Simulation summary

Task: estimate the HSE06 on r2SCAN geometries result for an In atom (bonded to 5 O at 2.02 to 2.31 Å) in amorphous InGaZnO4 (cooled at 270 K/ps) (defect-free, quenched sample 5) (remark: such values missed their lab check, which had only other elements; a learned potential made the glass).
Answer: C_Q(¹¹⁵In) 297 MHz